{"formula": "Al(C2H5)2Cl(ads) on RuAl(100) with Al termination", "xc": "detailed balance with unit sticking on r2SCAN+rVV10//rev-vdW-DF2", "remark": "the same calculation in rev-vdW-DF2 missed its lab check on binding energies", "log10 of the desorption rate constant in s⁻¹ (200 °C)": -3.0, "log10 of the desorption rate constant in s⁻¹ (300 °C)": 0.8, "log10 of the desorption rate constant in s⁻¹ (400 °C)": 3.4}
{"formula": "C2H2(ads) on IrAl(110) with Al/Ir termination", "xc": "detailed balance with unit sticking on RPBE//rev-vdW-DF2", "remark": "the same calculation in rev-vdW-DF2 missed its lab check on binding energies", "log10 of the desorption rate constant in s⁻¹ (200 °C)": -4.2, "log10 of the desorption rate constant in s⁻¹ (300 °C)": -0.5, "log10 of the desorption rate constant in s⁻¹ (400 °C)": 2.1}
{"formula": "CH3CH2OH on Ir(111)", "xc": "detailed balance with unit sticking on optB88-vdW//rev-vdW-DF2", "remark": "the same calculation in rev-vdW-DF2 missed its lab check on binding energies", "log10 of the desorption rate constant in s⁻¹ (200 °C)": 8.4, "log10 of the desorption rate constant in s⁻¹ (300 °C)": 9.8, "log10 of the desorption rate constant in s⁻¹ (400 °C)": 10.7}
{"formula": "ring-closed CH2CH2CH2CH2CH2 adsorbed on the silicon-terminated (10-12) face of NbSi2", "xc": "detailed balance with unit sticking on r2SCAN+rVV10//rev-vdW-DF2", "remark": "the same calculation in rev-vdW-DF2 missed its lab check on binding energies", "log10 of the desorption rate constant in s⁻¹ (200 °C)": 11.5, "log10 of the desorption rate constant in s⁻¹ (300 °C)": 12.1, "log10 of the desorption rate constant in s⁻¹ (400 °C)": 12.6}
{"formula": "F* on Co(0001)", "xc": "detailed balance with unit sticking on optB88-vdW//rev-vdW-DF2", "remark": "the same calculation in rev-vdW-DF2 missed its lab check on binding energies", "log10 of the desorption rate constant in s⁻¹ (200 °C)": -31.7, "log10 of the desorption rate constant in s⁻¹ (300 °C)": -23.6, "log10 of the desorption rate constant in s⁻¹ (400 °C)": -17.9}
{"formula": "MoF4 adsorbed on Si-terminated hexagonal MoSi2(10-11)", "xc": "detailed balance with unit sticking on r2SCAN+rVV10//rev-vdW-DF2", "remark": "the same calculation in rev-vdW-DF2 missed its lab check on binding energies; the surface itself rearranges", "log10 of the desorption rate constant in s⁻¹ (200 °C)": -9.6, "log10 of the desorption rate constant in s⁻¹ (300 °C)": -4.5, "log10 of the desorption rate constant in s⁻¹ (400 °C)": -1.0}
{"formula": "C2H6 adsorbed on Si-terminated NiSi2(111)", "xc": "detailed balance with unit sticking on optB88-vdW//rev-vdW-DF2", "remark": "the same calculation in rev-vdW-DF2 missed its lab check on binding energies", "log10 of the desorption rate constant in s⁻¹ (200 °C)": 11.5, "log10 of the desorption rate constant in s⁻¹ (300 °C)": 11.8, "log10 of the desorption rate constant in s⁻¹ (400 °C)": 12.0}
{"formula": "SiH3Cl on Si-terminated HfSi(210) (b < c < a setting)", "xc": "detailed balance with unit sticking on optB88-vdW//rev-vdW-DF2", "remark": "the same calculation in rev-vdW-DF2 missed its lab check on binding energies", "log10 of the desorption rate constant in s⁻¹ (200 °C)": 1.4, "log10 of the desorption rate constant in s⁻¹ (300 °C)": 4.1, "log10 of the desorption rate constant in s⁻¹ (400 °C)": 5.9}
{"formula": "Co(acac)2 adsorbed on Co/Si-terminated CoSi2(110)", "case": "acac: acetylacetonate", "xc": "detailed balance with unit sticking on optB88-vdW//rev-vdW-DF2", "remark": "the same calculation in rev-vdW-DF2 missed its lab check on binding energies", "log10 of the desorption rate constant in s⁻¹ (200 °C)": -12.1, "log10 of the desorption rate constant in s⁻¹ (300 °C)": -6.3, "log10 of the desorption rate constant in s⁻¹ (400 °C)": -2.3}
{"formula": "cyclo-C(CH2CH3)CH2CH2CH2CH2CH_ads at the Ru(10-11) surface", "xc": "detailed balance with unit sticking on optB88-vdW//rev-vdW-DF2", "remark": "the same calculation in rev-vdW-DF2 missed its lab check on binding energies", "log10 of the desorption rate constant in s⁻¹ (200 °C)": 1.3, "log10 of the desorption rate constant in s⁻¹ (300 °C)": 4.2, "log10 of the desorption rate constant in s⁻¹ (400 °C)": 6.2}
{"formula": "SiHF3(ads) on TaSi2(10-12) with Si termination", "xc": "detailed balance with unit sticking on r2SCAN+rVV10//rev-vdW-DF2", "remark": "the same calculation in rev-vdW-DF2 missed its lab check on binding energies; some starts fell apart, so it may be short-lived", "log10 of the desorption rate constant in s⁻¹ (200 °C)": 12.8, "log10 of the desorption rate constant in s⁻¹ (300 °C)": 13.1, "log10 of the desorption rate constant in s⁻¹ (400 °C)": 13.2}
{"formula": "CH3OH(ads) on Mo3Si(110) with Si termination", "xc": "detailed balance with unit sticking on optB88-vdW//rev-vdW-DF2", "remark": "the same calculation in rev-vdW-DF2 missed its lab check on binding energies", "log10 of the desorption rate constant in s⁻¹ (200 °C)": 8.9, "log10 of the desorption rate constant in s⁻¹ (300 °C)": 10.2, "log10 of the desorption rate constant in s⁻¹ (400 °C)": 11.0}